First-principles data

According to RPBE//rev-vdW-DF2, CHOH adsorbed on Mo(110) precovered with 2.3 (EtCp) per nm² (1.75 nm² cell) (remark: the same calculation in rev-vdW-DF2 missed its lab check on clean surfaces; an adsorbed state may be short-lived; the clean surface's cell may differ in width) has an E_ads − E_ads(clean surface), positive if weaker of 0.61 eV.
According to r²SCAN+rVV10//rev-vdW-DF2, CH3CH2OH adsorbate on Ru(0001) predosed with 1.3 dmpd per square nanometre (1.59 nm² cell, dmpd: 2,4-dimethylpentadienyl) (remark: the same calculation in rev-vdW-DF2 missed its lab check on clean surfaces; the clean surface's cell may differ in width) has an E_ads − E_ads(clean surface), positive if weaker of 0.15 eV.
At the r²SCAN+rVV10//rev-vdW-DF2 level, SiH2I2* on Co/Si-terminated CoSi(100) precovered with 8.5 Cl*/nm² (1.17 nm² surface supercell) (remark: the same calculation in rev-vdW-DF2 missed its lab check on clean surfaces; the surface itself rearranges; it may split as it lands; an adsorbate has partly split; an adsorbed state may be short-lived; the slab's lower magnetic state isn't used; it binds differently on the clean surface) shows an E_ads − E_ads(clean surface), positive if weaker of 2.31 eV.
According to r²SCAN+rVV10//rev-vdW-DF2, H2O on Ru/Si-terminated RuSi(110) (CsCl type) with 14.4 Si/nm² precoverage (0.97 nm² surface supercell) (remark: the same calculation in rev-vdW-DF2 missed its lab check on clean surfaces; it binds differently on the clean surface) has an E_ads − E_ads(clean surface), positive if weaker of 0.34 eV.
According to optB88-vdW//rev-vdW-DF2, CH2 adsorbed on Ir(111) precovered with 2.5 Me-amd per nm² (1.61 nm² cell, Me-amd: N,N'-dimethylacetamidinate) (remark: the same calculation in rev-vdW-DF2 missed its lab check on clean surfaces; an adsorbed state may be short-lived; the clean surface's cell may differ in width) has an E_ads − E_ads(clean surface), positive if weaker of 0.11 eV.
At the RPBE//rev-vdW-DF2 level, AlH3(N(CH3)3) adsorbed on Al-terminated Al3Ta(110) precovered with 5.7 I per nm² (1.4 nm² cell) (remark: the same calculation in rev-vdW-DF2 missed its lab check on clean surfaces; the layer rearranges into a higher form than its reference, and a lower one may exist; an adsorbed state may be short-lived; it binds differently on the clean surface) shows an E_ads − E_ads(clean surface), positive if weaker of 0.48 eV.
According to r²SCAN+rVV10//rev-vdW-DF2, SiHCl3 adsorbed on Si-terminated MnP-type RhSi(011) (axes b < a < c) precovered with 3.8 CH2CHCH2 per nm² (1.58 nm² cell) (remark: the same calculation in rev-vdW-DF2 missed its lab check on clean surfaces; the layer has a lower arrangement that the search missed; it binds differently on the clean surface) has an E_ads − E_ads(clean surface), positive if weaker of 0.06 eV.
At the RPBE//rev-vdW-DF2 level, Ni(iPr-amd)2 adsorbed on Ni/Si-terminated NiSi(111) precovered with 0.6 iPr-amd per nm² (1.54 nm² cell, iPr-amd: N,N'-diisopropylacetamidinate) (remark: the same calculation in rev-vdW-DF2 missed its lab check on clean surfaces; the surface itself rearranges; it binds differently on the clean surface) shows an E_ads − E_ads(clean surface), positive if weaker of 1.81 eV.
At the rev-vdW-DF2 level, Al(CH3)2 adsorbed on Al/Ni-terminated NiAl(110) precovered with 2.4 acac per nm² (1.64 nm² cell, acac: acetylacetonate) (remark: this method missed its lab check on clean surfaces; the clean surface's cell may differ in width) shows an E_ads − E_ads(clean surface), positive if weaker of -0.16 eV.
According to r²SCAN+rVV10//rev-vdW-DF2, HI adsorbed on Al-terminated Al3Ti(110) precovered with 6.4 I per nm² (1.4 nm² cell) (remark: the same calculation in rev-vdW-DF2 missed its lab check on clean surfaces; an adsorbed state may be short-lived; the layer has a lower arrangement that the search missed) has an E_ads − E_ads(clean surface), positive if weaker of -0.02 eV.
At the r²SCAN+rVV10//rev-vdW-DF2 level, Ti(N(CH3)2)2Cl2 adsorbed on Al-terminated γ-TiAl(110) precovered with 7.3 CH3 per nm² (1.37 nm² surface supercell) (remark: the same calculation in rev-vdW-DF2 missed its lab check on clean surfaces; the surface itself rearranges; the layer rearranges into a lower form than its reference; an adsorbed state may be short-lived; the slab's lower magnetic state isn't used; it binds differently on the clean surface) shows an E_ads − E_ads(clean surface), positive if weaker of 1.98 eV.
According to RPBE//rev-vdW-DF2, (CH3)3CNH2 on the methylcyclopentadienyl-modified Rh(111) slab (initial MeCp surface density 1.9 per nm²) (1.57 nm² surface supercell) (remark: the same calculation in rev-vdW-DF2 missed its lab check on clean surfaces; the clean surface's cell may differ in width) has an E_ads − E_ads(clean surface), positive if weaker of 0.47 eV.
At the RPBE//rev-vdW-DF2 level, MoF6 adsorbed on Si-terminated tetragonal MoSi2(112) precovered with 6.5 CH3 per nm² (1.24 nm² cell) (remark: the same calculation in rev-vdW-DF2 missed its lab check on clean surfaces; the surface itself rearranges; the layer rearranges into a higher form than its reference, and a lower one may exist; a ligand has nearly left the adsorbed molecule; the layer has a lower arrangement that the search missed; may include a further rebuilding of the surface) shows an E_ads − E_ads(clean surface), positive if weaker of 2.10 eV.
At the r²SCAN+rVV10//rev-vdW-DF2 level, SiH2I adsorbed on Si-terminated CoSi2(111) precovered with 1.3 iPr-amd per nm² (1.49 nm² cell, iPr-amd: N,N'-diisopropylacetamidinate) (remark: the same calculation in rev-vdW-DF2 missed its lab check on clean surfaces; the clean surface's cell may differ in width) shows an E_ads − E_ads(clean surface), positive if weaker of -0.13 eV.
According to optB88-vdW//rev-vdW-DF2, SiH2I adsorbed on Ni-terminated δ-Ni2Si(100) (axes b < a < c) precovered with 5.7 I per nm² (1.05 nm² surface supercell) (remark: the same calculation in rev-vdW-DF2 missed its lab check on clean surfaces; an adsorbed state may be short-lived; a pose with a barely broken bond is lower) has an E_ads − E_ads(clean surface), positive if weaker of 1.42 eV.
At the r²SCAN+rVV10//rev-vdW-DF2 level, Al(CH3)2Cl adsorbed on Al/Sc-terminated Al3Sc(111) precovered with 8.6 CH3 per nm² (1.16 nm² cell) (remark: the same calculation in rev-vdW-DF2 missed its lab check on clean surfaces; an adsorbed state may be short-lived; it binds differently on the clean surface) shows an E_ads − E_ads(clean surface), positive if weaker of 0.81 eV.
According to r²SCAN+rVV10//rev-vdW-DF2, Al(CH3)2 adsorbed on Al-terminated RuAl(100) precovered with 16.7 O per nm² (1.07 nm² cell) (remark: the same calculation in rev-vdW-DF2 missed its lab check on clean surfaces; the surface itself rearranges; the layer rearranges into a lower form than its reference; an adsorbed state may be short-lived; it binds differently on the clean surface) has an E_ads − E_ads(clean surface), positive if weaker of -2.78 eV.